ordered Hg<sub>0.5</sub>Zn<sub>0.5</sub>S in P6<sub>3</sub>mc by Stillinger-Weber (force field) => K<sub>0</sub> 87 GPa